{"formula": "elemental silicon", "case": "Ag_{Si}-H_{i}, +1 charge state, S = 1/2, symmetry close to C1", "xc": "PBEsol on HSE06 geometries", "net unpaired spin on all silver atoms combined [electrons]": 0.11, "net unpaired spin on all hydrogen atoms combined [electrons]": 0.02, "net unpaired spin on all silicon atoms combined [electrons]": 0.87}
{"formula": "CuAl2", "sg": "I4/mcm", "case": "Ni on Al's site", "xc": "DFT (r2SCAN)", "Bader charge on Ni [e]": -0.67, "Ni site moment, m(Ni) [μ_B]": 0.0, "Ω_rel [Å^3]": -6.7, "closest Ni-Al contact [Å]": 2.49, "closest Ni-Cu contact [Å]": 2.61}
{"formula": "the gas-phase dissociative ionization e⁻ + MoCl2(PMe3)2 → MoCl(PMe3)2⁺ + Cl + 2 e⁻", "xc": "PBE0-D3(BJ)//ωB97X-D3(BJ)", "remark": "not checked against measurements; a ground state's spin is unsure", "thermodynamic energy threshold E_thr at 0 K [eV]": 9.67}
{"formula": "bare RuAl(110)", "case": "F atom (in C4F3; bonded to C; F-C 1.31 Å; one of 2 alike) of reacted hexafluorobutadiene (split into 3 × F (on Al and Ru) and C4F3 (on Al and Ru)), coverage 1.00 per nm²", "xc": "r²SCAN on r²SCAN+rVV10 geometries", "remark": "other products may be lower", "atoms-in-molecules (AIM) charge on F in the ground state [e]": -0.64, "Bader charge of F with the core hole (hole charge included) [e]": 0.05, "number of electrons gained by the adsorbate on core-hole formation from Bader analysis, which overestimates the charge transfer": 0.68, "initial-state F 1s CLS range over like atoms (max − min) [eV]": 0.30}
{"formula": "OH-terminated amorphous Al2O3 (7.2 OH nm⁻²)", "case": "reaction [C2H3O2]* + Hf(NMe2)4 → NMe2* + [C2H3O2]Hf(NMe2)3* (Hf(NMe2)4 = tetrakis(dimethylamido)hafnium) at a full inhibitor layer of acetic acid (bound by AcOH + OH* → C2H3O2* + H2O; 5.4 per nm²), less one molecule per cell,, A = 1.11 nm² per cell", "xc": "r²SCAN+rVV10", "remark": "not checked against measurements; in the adsorbed product the ligand only bridges to the surface; one patch of a glass that a learned potential made; the reference layer relaxed to a lower form; the slab has a lower form", "reaction energy to the adsorbed products, relative to the separated reactants [eV]": -0.69}
{"formula": "the gas-phase dissociation ZnEt2(OMe2)⁻ (in loosely held pieces) → ZnEt(OMe2) + C2H5⁻", "xc": "ωB97M-V//ωB97X-D3(BJ)", "remark": "not checked against measurements; more diffuse functions might bind the anion more; the ion is at best metastable; a dipole-bound anion wouldn't show in this basis", "ΔE_diss(0 K) [eV]": 2.59}
{"formula": "Ir(acac)(CO)2 adsorbed on Ir(111) precovered with 7.4 O per nm²", "case": "1.61 nm² cell, acac: acetylacetonate", "xc": "rev-vdW-DF2", "adsorbate net charge from Bader charge analysis [e]": 0.08, "adsorption-induced work function change [eV]": -0.87, "largest harmonic frequency of the adsorbed species [cm-1]": 3119}
{"formula": "1st TS of In-O scission in In2O3 wet etching (etchant H3PO4, water solvent, cluster model In(OH)F(H2O)-OIn(OH)2(H2O))", "case": "3 further explicit waters, etchant at 1 mol/L, a path on which the metal first binds the new group; at this point: In-O forms", "xc": "B3LYP-D4/C-PCM", "distance between the central In and the leaving O [Å]": 2.144, "modulus of the imaginary frequency ωi [cm-1]": 97, "internuclear distance of the nascent In–O bond [Å]": 2.944, "∠(incoming group···central atom–leaving group) [°]": 96}
{"formula": "gas-phase dissociation In(MeCp)Me2 → InMe2 + MeCp", "xc": "PBE0-D3(BJ)//ωB97X-D3(BJ)", "remark": "not checked against measurements", "bond dissociation energy at 0 K [eV]": 2.43}
{"formula": "hydroxylated monoclinic ZrO2(-111), with 4.5 bridging OH per nm²", "case": "reaction MoO2Cl2 → MoO2Cl* + Cl*, 1.33 nm² cell", "xc": "rev-vdW-DF2//r²SCAN+rVV10", "remark": "r2SCAN+rVV10 missed its lab check on barriers; includes a rearrangement of the surface; other bonds change too", "activation energy Ea referenced to the adsorbed state [eV]": 0.52}
{"formula": "amorphous Si3N4 with 4.3 NH2 and 4.3 NH per nm²", "case": "reaction Ru(tmm)(CO)3 → Ru(tmm)(CO)2* + CO (Ru(tmm)(CO)3 = tricarbonyl(trimethylenemethane)ruthenium) at a full inhibitor layer of benzenethiol (bound by PhSH + NH2* → C6H5S* + NH3; 3.4 per nm²), less one molecule per cell,, 1.16 nm² cell", "xc": "HSE06-D3(BJ)//r²SCAN+rVV10", "remark": "not checked against measurements; its edge-sharing tetrahedra may be unusually reactive; one patch of a glass that a learned potential made; the slab has a lower form", "reaction energy to the adsorbed products, relative to the separated reactants [eV]": 0.96, "net reaction energy with reactants and products at infinite separation [eV]": 1.13}
{"formula": "V_O-2H complex in a-InZnO with In:Zn = 1:5", "xc": "HSE06 (relaxed in HSE06)", "remark": "a learned potential made the glass; not checked against measurements; in r2SCAN it would probably ionise first at some sites", "spread (1σ) over sites in the smallest single-hop diffusion barrier of H among the cations, charge state 0 [eV]": 0.22}
{"formula": "molybdenum", "sg": "Im-3m, #229", "case": "La substituting for Mo at the unstable stacking fault for 1/2[1-11] slip on (110)", "xc": "RPBE on r²SCAN geometries", "remark": "not checked against measurements; the reference site may not be converged", "segregation energy at the site closest to the fault plane (negative = bound) [eV]": -1.200}
{"formula": "reaction TiCpNCl* → TiNCl* + (Cp)* on N/Ti-terminated TiN(100)", "xc": "harmonic transition-state theory on RPBE//rev-vdW-DF2", "remark": "DFT didn't follow the whole path", "log10 kf(200 °C) in s⁻¹": -3.3, "log10 kf(300 °C) in s⁻¹": -0.3, "log10 kf(400 °C) in s⁻¹": 1.7, "common logarithm of the rate constant of the back reaction in s⁻¹ per site, at 300 °C and unit coverages": 10.5}
{"formula": "CNH* → NH* + C* on Co/Si-terminated CoSi(100)", "xc": "r²SCAN+rVV10//rev-vdW-DF2", "remark": "not checked against measurements; the surface itself rearranges; the slab's lower magnetic state isn't used", "reaction energy at infinite separation of the adsorbed species [eV]": 0.79}
{"formula": "non-crystalline InGaZnO4", "case": "Zn atom (neighbours O at 1.89, 1.90 and 1.92 Å; nearest metal Zn at 2.89 Å; 2.37 Å from the defect) at interstitial H (charge 0; as H on metal; nearest metals Zn at 1.8 Å, Zn at 2.4 Å, Ga at 2.4 Å, In at 2.5 Å and In at 2.9 Å)", "xc": "LAK on r²SCAN geometries", "remark": "a learned potential made the glass; the isotropic part lacks core polarization; this form is never the stable one in HSE06", "A_iso(⁶⁷Zn) [MHz]": -13.7, "principal ⁶⁷Zn HFCC (smallest in magnitude) [MHz]": -12.8, "intermediate-magnitude ⁶⁷Zn A-tensor principal component [MHz]": -13.2, "largest-magnitude principal value of the ⁶⁷Zn hyperfine tensor [MHz]": -15.1}